Computed values

At the HSE06 on r2SCAN geometries level, Li_Zn at the S core of the 30° Shockley partial dislocation in ZnS (F-43m) (Burgers vector 1/6⟨112⟩, line along ⟨110⟩, glide plane (111), core structure: glide set, unreconstructed, one defect per 15.2 Å of line) (remark: the same calculation in r2SCAN missed its lab check in Si; only the best place tried, as it's hardly bound or is repelled; the clean core has a lower form, which was corrected for; includes the potential of a charged line, which depends on the cell) shows a dislocation binding energy with the Fermi level at the middle of the band gap, positive if attractive, defect charge -1 in the bulk and +1 at the dislocation core of 0.14 eV.
According to r²SCAN, Cu substituting for Zn at a c-type threading screw dislocation (TSD) in ZnO (P6_3mc) (screw dislocation, b = [0001], line parallel to b, lowest-energy core configuration found, 1 defect per 10.4 Å of dislocation length) (remark: this method missed its lab check in Si) has an Eb to the dislocation (Eb > 0 attractive), EF − E_VBM = 0.1 eV of 1.78 eV and an Eb to the dislocation (Eb > 0 attractive), EF − E_VBM = 1.17 eV of 1.33 eV.
At the r²SCAN level, Ni_i at the 90° Si-core Shockley partial in the basal plane of SiC (P6_3mc) (4H polytype, Burgers vector 1/3⟨1-100⟩, line along ⟨11-20⟩, glide plane (0001), core structure: glide set, with the single-period reconstruction, one defect per 12.3 Å of line) (remark: this method missed its lab check in Si; the clean core has a lower form, which was corrected for) shows an Eb to the dislocation (q = 0, Eb > 0 attractive) of 1.73 eV and an Eb to the dislocation (q = +1, Eb > 0 attractive) of 2.38 eV.
At the dielectric-dependent r2SCAN hybrid on r2SCAN geometries level, V substituting for Al at a c-type threading screw dislocation (TSD) in AlN (P6_3mc) (screw dislocation, b = [0001], line parallel to b, lowest-energy core configuration found, 1 defect per 10.0 Å of dislocation length) (remark: the same calculation in r2SCAN missed its lab check in Si) shows an Eb to the dislocation (q = 0, Eb > 0 attractive) of 1.42 eV.
At the r²SCAN level, nitrogen interstitial at the Lomer edge dislocation in Ge (Fd-3m) (Burgers vector 1/2⟨110⟩, line along ⟨110⟩, glide plane (001), core structure: 5/7 ring, one defect per 16.1 Å of line) (remark: this method missed its lab check in Si; may be much too strong, as the cell's other dislocations add to the shear; the clean dislocation would itself be charged; the crystal between the cell's cores is strongly sheared) shows an Eb to the dislocation (q = +1, Eb > 0 attractive) of 1.40 eV.
According to r²SCAN, interstitial Be at the perfect screw dislocation in Si (Fd-3m) (Burgers vector 1/2⟨110⟩, line along ⟨110⟩, core structure: glide set, reconstructed with a double period, one defect per 15.4 Å of line) (remark: this method missed its lab check; the clean core has a lower form, which was corrected for) has a dislocation binding energy with the Fermi level at the middle of the band gap, positive if attractive, defect charge +1 in the bulk and 0 at the dislocation core of 1.05 eV, an Eb to the dislocation (q = +1, Eb > 0 attractive) of 0.85 eV and an Eb to the dislocation (q = 0, Eb > 0 attractive) of 1.21 eV.
According to HSE06 on r2SCAN geometries, Si_P at the In core of the 30° Shockley partial dislocation in InP (F-43m) (Burgers vector 1/6⟨112⟩, line along ⟨110⟩, glide plane (111), core structure: glide set, with its core atoms paired along the line, one defect per 16.7 Å of line) (remark: the same calculation in r2SCAN missed its lab check in Si; includes the potential of a charged line, which depends on the cell) has an Eb to the dislocation (Eb > 0 attractive), EF − E_VBM = 0.83 eV of 0.66 eV and an Eb to the dislocation (Eb > 0 attractive), EF − E_VBM = 1.33 eV of 0.15 eV.
At the r²SCAN level, a vacant Ga site at the Ga-core Lomer edge dislocation in GaAs (F-43m) (Burgers vector 1/2⟨110⟩, line along ⟨110⟩, glide plane (001), core structure: 5/7 ring, one defect per 16.0 Å of line) (remark: this method missed its lab check in Si; may be much too strong, as the cell's other dislocations add to the shear; includes the potential of a charged line, which depends on the cell; the crystal between the cell's cores is strongly sheared; a neighbour fills the vacancy at the core or in the bulk) shows an Eb to the dislocation (q = +3, Eb > 0 attractive) of 2.60 eV, an Eb to the dislocation (q = +1, Eb > 0 attractive) of 1.50 eV, an Eb to the dislocation (q = -1, Eb > 0 attractive) of 0.90 eV, an Eb to the dislocation (q = -2, Eb > 0 attractive) of 0.73 eV and an Eb to the dislocation (q = -3, Eb > 0 attractive) of 0.51 eV.